Calculated properties

formula  symmetry  method  resistivity at 300 K (a) [μΩ cm]  resistivity at 300 K (c) [μΩ cm]  experiment
SrRuO3  R-3c, No. 167  DFT (PBEsol)  53  57  SrRuO3 (GdFeO3-type orthorhombic perovskite, Pnma): resistivity = 200 μΩ cm (single crystal, 300 K, approximate); SrRuO3 (Pnma): resistivity = 280 μΩ cm (single crystal, 300 K)